| Formula | Symmetry | measured | Functional | Crystallographic density D_x [g/cm^3] | Energy relative to the most stable decomposition products [meV/atom] | Crystal binding energy relative to isolated atoms [eV/atom] |
|---|---|---|---|---|---|---|
| ordered CdSn0.5Si0.5As2 | I-4, #82 | - | r²SCAN+rVV10 | 5.41 | 2 | 3.08 |
| cubic perovskite cesium cadmium fluoride | Pm-3m, #221 | density = 5.639 g/cm³ (perovskite (cubic), 298 K, X-ray) | r²SCAN | 5.60 | -16 | 3.61 |